Calculations on orthorhombic Co₂SbP [Pmmn] with HSE06 hybrid DFT yield a computed bandgap energy of 0.00 eV.

Calculations on tetragonal Cu₂AuSbSe₄ [I4̄2m] with HSE06 hybrid DFT yield a computed bandgap energy of 0.00 eV.

Calculations on monoclinic Na₃Sn₂TaSe₆ [C2/m] with r²SCAN+rVV10 yield a tin electric field gradient (Vzz) of 1.27 ×10²¹ V/m², an EFG asymmetry parameter η at the Sn site of 0.30, a tantalum electric field gradient (Vzz) of 3.06 ×10²¹ V/m², an EFG asymmetry parameter η at the Ta site of 0.97, a size of the Ta NMR quadrupolar coupling CQ of 235 MHz and a max. NQR freq. (Ta) of 45.2 MHz.

Calculations on hexagonal Hf₆NiAs₂ [P6̄2m] with r2SCAN meta-GGA yield a Hf 5d PDOS per atom integrated over occupied states of 3.1, a centre of gravity of the occupied Hf 5d states with respect to the Fermi energy of -2.08 eV, a Ni 3d PDOS per atom integrated over occupied states of 8.7, a centre of gravity of the occupied Ni 3d states with respect to the Fermi energy of -2.86 eV, an As 4s PDOS per atom integrated over occupied states of 1.5 and a centre of gravity of the occupied As 4s states with respect to the Fermi energy of -12.05 eV.

With r2SCAN meta-GGA, we obtain for monoclinic Mg(NO₃)₃ [Cc] a free-carrier plasma frequency of 0.37 eV, an rms Fermi velocity ⟨v_F²⟩^(1/2) of 0.44 ×10⁵ m/s, a ρλ of 177 ×10⁻¹⁶ Ω m², a minimum plasma frequency of 0.14 eV, a highest plasma frequency ωp in any direction of 0.60 eV and a resistivity × MFP along the best axis of 72.4 ×10⁻¹⁶ Ω m².

With r²SCAN+rVV10, we obtain for monoclinic K₂MgThTe₄ [P2/m] a computed bandgap energy of 1.56 eV.

Calculations on trigonal KLiPtBr₆ [P312] with HSE06 hybrid DFT yield a computed direct gap Eg^dir of 2.76 eV, a computed band gap with SOC of 2.58 eV and a computed minimum direct band gap with spin-orbit coupling of 2.65 eV.

With r2SCAN meta-GGA, we obtain for orthorhombic Zn₅GaAl₂ [Pbam] a ρ × λ (worst axis) of 7.58 ×10⁻¹⁶ Ω m².

With r²SCAN+rVV10, we obtain for rock-salt tin monotelluride [Fm3̄m] a real part of the dielectric constant at a wavelength of 633 nm of -37 and an ε″(633 nm) of 48.

With r²SCAN+U+rVV10 shifted to the HSE06 gap, we obtain for trigonal CsInVCl₆ [P312] a direct-transition absorption onset at α = 1 × 10⁴ cm⁻¹ of 3.13 eV, a computed onset–gap separation (E_onset − E_gap) of 0.18 eV, a direct-transition absorption onset at α = 10 × 10⁴ cm⁻¹ of 3.27 eV, a direct absorption coefficient at 589 nm of 0.00 per μm and an ideal solar cell efficiency for a 0.5 μm thick absorber with direct absorption only of 2.4 %.

Calculations on Mo2FeCo3 [P63/mmc] with r2SCAN meta-GGA yield a mean atoms-in-molecules (AIM) basin volume for Mo of 14.9 Å^3, a mean atoms-in-molecules (AIM) basin volume for Fe of 10.8 Å^3 and a mean atoms-in-molecules (AIM) basin volume for Co of 11.3 Å^3.

With r2SCAN meta-GGA, we obtain for monoclinic SrMn₃Al₉ [C2/m] (remark: metallic, and in good metals electrons carry most of the heat) a Pugh's ratio B/G of 1.26, a longitudinal acoustic velocity of 6.50 km s⁻¹, a vt of 4.03 km s⁻¹, a Debye velocity of 4.44 km s⁻¹, a θD of 519 K and a minimum lattice thermal conductivity of 1.2 W/mK.